DFT results

Mo (Im3̄m), N_i–S_Mo defect pair, 108-atom host supercell, defects separated by 2.84 Å, no host atom adjacent to both, 5 molybdenum atoms next to the nitrogen; DFT (r2SCAN); displacement of S from the ideal lattice site 0.43 Å